At the RPBE level, Ca solute at the Σ9(114)[1-10] STGB in bcc Mo (one impurity atom per 0.84 nm²) (remark: the same calculation in r2SCAN missed its lab check) shows a min E_seg vs. substitutional solute in bulk Mo (E_seg < 0: segregation favored) of -2.42 eV.